First-principles data

crystal	system	functional	remark	activation energy of the defect's diffusivity (charge +1, 100 to 400 °C) [eV]	log10 of the diffusivity's Arrhenius prefactor in cm²/s (charge +1, 100 to 400 °C)
H at an interstitial site in a-InGaZnO$_4$	number of atoms: 168, sample index: 3	HSE06 + transition-state theory with r²SCAN prefactors	a learned potential made the glass; the activation energy is too high, to judge by measurements	1.56	-1.3